| Formula | Space group | Case | Method | Lowest zone-center optical phonon frequency (negative if imaginary) [cm^-1] |
|---|---|---|---|---|
| MgCdTeS | Pm | [001]–[010] shear strain: +5.4% | PBEsol | 24.50 |